Computed values

| compound | space group | system | method | calculated lowest direct band-gap energy E_dir [eV] |
|---|---|---|---|---|
| NaRhS2 | P-3m1 | (11-20) surface plane, 10.8-Å-thick slab | r2SCAN+rVV10 | 0.509 |
| Sr2Bi2O2S3 | C2/m | (010) surface plane, 4.0-Å-thick slab | HSE06 | 3.667 |
| ZnGaNO | Pmc21 | - | HSE12s | 2.922 |
| Mg2Cd2HgTe5 | Imm2 | (100) surface, 4.6 Å film | HSE06 | 2.887 |
| SnTeS4 | C2/m | two-dimensional (2D) nanosheet, 2 layers thick | rVV10 | 0.954 |
| Ag2CdGeSe3Te | Cm | (010) surface plane, 4.2-Å-thick slab | HSE06 | 2.565 |
| Sc2Te3 (scandium(III) telluride) | R-3 | (11-20) surface plane, 14.1-Å-thick slab | HSEsol | 1.185 |
| BaCu2Sb2Se6 | P-1 | - | PBEsol | 0.507 |